At the r2SCAN-D4/SMD//B3LYP-D4 with no outer waters and a literature proton hydration energy level, CH4N5⁺ = CH3N5 + H⁺ in aqueous solution (ligand, in any protonation state: 5-aminotetrazolate) (remark: the same calculation in ωB97M-V/SMD missed its lab check; the method's mean absolute error on like measurements is 3.4 log units) shows a pKa at 25 °C of -1.6.

According to ωB97M-V/SMD//B3LYP-D4 with 12 explicit outer waters, the acid dissociation [VOF(OH)(H2O)3]⁺ ⇌ [VOF(OH)2] + 2 H2O + H⁺ in water (remark: this method missed its lab check; the method's mean absolute error on like measurements is 1.6 log units; a species often fell apart among outer waters) has a pKa at 25 °C of -0.3 and a standard Gibbs energy of reaction at 25 °C of -1.9 kJ/mol.

At the ωB97M-V/SMD//B3LYP-D4 with no outer waters and a literature proton hydration energy level, the aqueous equilibrium [ZnCl3(H2O)]⁻ ⇌ [ZnCl3(OH)]²⁻ + H⁺ (remark: this method missed its lab check; the method's mean absolute error on like measurements is 4.1 log units) shows a pKa at 25 °C of 11.0 and a standard Gibbs energy of reaction at 25 °C of 62.7 kJ/mol.

According to ωB97M-V/SMD//B3LYP-D4 with no outer waters and a literature proton hydration energy, the aqueous equilibrium [Ga(C2H8N2)(H2O)4]³⁺ ⇌ [Ga(C2H8N2)(OH)(H2O)3]²⁺ + H⁺ (ligand, in any protonation state: ethylenediamine) (remark: this method missed its lab check; the method's mean absolute error on like measurements is 4.1 log units) has a pKa at 25 °C of -3.3 and a standard Gibbs energy of reaction at 25 °C of -18.7 kJ/mol.

According to ωB97M-V/C-PCM//B3LYP-D4 with no outer waters and a literature proton hydration energy, the deprotonation of [ZrCl(OH)3(H2O)2] to [ZrCl(OH)4(H2O)]⁻ and H⁺ in aqueous solution (remark: the same calculation in ωB97M-V/SMD missed its lab check) has a pKa at 25 °C of 5.6.

According to ωB97M-V/SMD//B3LYP-D4 with 12 explicit outer waters plus a DLPNO-CCSD(T) correction found without them, the deprotonation of [NbO(C2O4)(OH)(H2O)2] to [NbO(C2O4)(OH)2(H2O)]⁻ and H⁺ in aqueous solution (ligand, in any protonation state: oxalate) (remark: the same calculation in ωB97M-V/SMD missed its lab check; the method's mean absolute error on like measurements is 1.9 log units) has a pKa at 25 °C of 1.4.

At the PBE0-D3(BJ)/SMD//B3LYP-D4 with no outer waters and a literature proton hydration energy level, the aqueous equilibrium [Ga(C2H3N3)(H2O)5]³⁺ ⇌ [Ga(C2H3N3)(OH)(H2O)4]²⁺ + H⁺ (ligand, in any protonation state: 1,2,4-triazole) (remark: the same calculation in ωB97M-V/SMD missed its lab check; the method's mean absolute error on like measurements is 4.1 log units) shows a pKa at 25 °C of -1.6.

At the ωB97M-V/SMD//B3LYP-D4 with 12 explicit outer waters plus a DLPNO-CCSD(T) correction found without them level, the loss of H⁺ from [VO2F(OH)]⁻ to give [VO3F]²⁻ in aqueous solution (remark: the same calculation in ωB97M-V/SMD missed its lab check; the method's mean absolute error on like measurements is 1.9 log units; a large T1 diagnostic) shows a pKa at 25 °C of 7.8.